{"compound": "a-InGaZnO4 model prepared by cooling at 3 K/ps", "system": "O atom (neighbours Ga at 1.85 Å (which has 3 O), In at 2.18 Å (5 O), In at 2.20 Å (6 O); 3.18 Å from the defect) at an O vacancy (charge +1; the missing O was bonded to 1 Ga and 3 Zn; nearest metals Ga at 1.8 Å, Zn at 2.1 Å, Zn at 2.9 Å, Zn at 3.1 Å and Ga at 3.3 Å)", "method": "r2SCAN", "remark": "a learned potential made the glass; it may ionize in a larger cell; this form is never the stable one in HSE06", "spin-up minus spin-down s-electron count in the atomic PAW sphere [electrons]": 0.005, "on-site p spin magnetisation within the PAW radius [electrons]": 0.052}